Task: estimate the r2SCAN+rVV10 with HSE06 band edges result for copper aluminum diselenide (101)/hafnium diselenide (0001).
Answer: valence band offset (film relative to the substrate) -0.149 eV and conduction band offset (film relative to the substrate) 1.16 eV

Q: What does r2SCAN+rVV10 with HSE06 band edges give for bismuth selenide (0001)/cesium azide (110)?
A: The valence band offset (film relative to the substrate) is -0.841 eV and the conduction band offset (film relative to the substrate) is -6.02 eV.

Q: What does a dielectric-dependent hybrid+SOC give for the β-Al1.25In0.25Ga0.5O3/β-(Al0.375Ga0.625)2O3 interface, strained to β-(Al0.375Ga0.625)2O3 (001)?
A: The conduction band offset (second layer relative to the first layer) is 0.0253 eV, the calculated band gap Eg of the first layer is 6.04 eV and the calculated band gap Eg of the second layer is 5.94 eV.

Task: estimate the r2SCAN+rVV10 with HSE06 band edges result for tantalum (110)/molybdenum trioxide (100) (remark: this method failed a lab check: a barrier's change between two metals on one substrate).
Answer: electron injection barrier 0.174 eV and hole injection barrier 3.03 eV

Q: What does r2SCAN+rVV10 with HSE06 band edges give for germanium monosulfide (100)/tetragonal zirconia (101), fit 2?
A: The valence band offset (film relative to the substrate) is 3.52 eV and the conduction band offset (film relative to the substrate) is -0.484 eV.

Task: estimate the r2SCAN+rVV10 result for Fm-3m Cu(111) on I4/mmm Ba2PbO4(001).
Answer: minimum atom–atom distance between film and substrate 1.97 angstrom and interfacial dipole 2.55 eV

Q: What does r2SCAN+rVV10 with HSE06 band edges give for TiAlN2 (001) [rock salt (100)]/AlInAs2 (001) [zincblende (100)] (remark: this method failed a lab check: a barrier's change between two metals on one substrate)?
A: The electron injection barrier is 0.580 eV and the hole injection barrier is 0.818 eV.

Q: What does HSE06 with r2SCAN's spin-orbit shift give for a bilayer with tin diselenide on top of platinum diselenide?
A: The calculated band gap Eg of the bottom layer is 1.74 eV and the calculated band gap Eg of the top layer is 1.45 eV.

Q: What does r2SCAN+rVV10 give for aluminum nitride (11-20) grown on potassium auride oxide (110)?
A: The interfacial work of separation is 0.315 J/m^2, the minimum atom–atom distance between film and substrate is 2.85 angstrom and the interfacial dipole is 1.13 eV.

Q: What does r2SCAN+rVV10 give for Ni3Ge (110) grown on iridium oxide (100)?
A: The interfacial work of separation is 3.14 J/m^2, the minimum atom–atom distance between film and substrate is 1.82 angstrom and the work function difference (film minus the substrate) is -2.05 eV.

Task: estimate the r²SCAN result for a (110)-oriented B4Fe4Pr surface [P4_2/n].
Answer: workfunction 2.47 eV

Task: estimate the r2SCAN+rVV10 result for P63/mmc Mo2GaC(0001) on P42/nmc ZrO2(101), fit 2 (remark: this method failed a lab check: work of separation).
Answer: interfacial work of separation 2.09 J/m^2

Q: What does r2SCAN+rVV10 with HSE06 band edges give for a bilayer with calcium iodide on top of MoSi2N4?
A: The conduction band offset (top layer relative to the bottom layer) is 1.13 eV.

Q: What does r²SCAN give for BaPb on top of zirconia (remark: a learned potential made the glass)?
A: The work function of the metal surface exposed by separating the interface is 2.36 eV and the unrelaxed work of separation is 1.93 J/m^2.

Task: estimate the r2SCAN+rVV10 with HSE06 band edges result for palladium (100)/lanthanum copper oxysulfide (102) (remark: this method failed a lab check: a barrier's change between two metals on one substrate).
Answer: electron injection barrier 2.14 eV and hole injection barrier 0.712 eV

Q: What does r2SCAN+rVV10 with HSE06 band edges give for the hafnium ditelluride–single-layer molybdenum diselenide interface (remark: this method failed a lab check: a barrier's change between two contacts, against spectra)?
A: The electron injection barrier is 1.04 eV and the hole injection barrier is 0.762 eV.

Task: estimate the r2SCAN+rVV10 result for copper germanium telluride (010) grown on magnesium oxide (100).
Answer: minimum atom–atom distance between film and substrate 3.02 angstrom and interfacial dipole 0.514 eV

Task: estimate the HSE06+SOC result for ZnO/Mg0.3125Cd0.125Zn0.5625O on ZnO(10−10) (remark: this method failed a lab check: barrier for holes).
Answer: valence band offset (first layer relative to the second layer) 0.190 eV

Task: estimate the r2SCAN+rVV10 result for YMg (110) grown on strontium oxide (100).
Answer: minimum atom–atom distance between film and substrate 2.27 angstrom and interfacial dipole 3.65 eV

Task: estimate the r2SCAN+rVV10 result for zirconium nitride (100) grown on cesium lead fluoride (100) (remark: this method failed a lab check: work of separation).
Answer: interfacial work of separation 1.17 J/m^2

Q: What does r2SCAN+rVV10 give for Im-3m Na(100) on Fm-3m YP(100), fit 2?
A: The interfacial work of separation is 0.586 J/m^2, the minimum atom–atom distance between film and substrate is 2.77 angstrom and the work function difference (film minus the substrate) is -1.31 eV.

Q: What does HSE06 with r2SCAN's spin-orbit shift give for a bilayer with In2Se3-tet on top of MgAl2Se4?
A: The calculated band gap Eg of the bottom layer is 2.10 eV and the calculated band gap Eg of the top layer is 1.50 eV.

Task: estimate the r²SCAN result for BaNi on amorphous Al2O3 (remark: a learned potential made the glass; this method failed a lab check: effective work function on HfO₂).
Answer: Φm,eff 3.31 eV

Task: estimate the HSE06+SOC result for the gallium nitride/In0.1875Al0.5Ga0.3125N interface, strained to GaN (0001).
Answer: conduction band offset (second layer relative to the first layer) 0.0207 eV, calculated band gap Eg of the first layer 3.22 eV and calculated band gap Eg of the second layer 3.37 eV